r2SCAN+rVV10 gives the band of the O-H stretch of weakly hydrogen-bonded OH bonded to Si (one mode per cell) at the reacting site after the step Si-O-H* + HfCl4 → Si-O-HfCl3* + HCl (earlier: SiCl4 binds at O-H and loses Cl as HCl, then H2O replaces the grafted group's Cl with OH, releasing HCl (three times)) on (101)-oriented alpha-cristobalite SiO2 with 4.9 Q3 Si-OH surface sites per nm² (1.6 nm² supercell) (remark: not checked against measurements; the product may have lower forms) an IR intensity per cell from the dynamic dipole normal to the surface of 110 km/mol.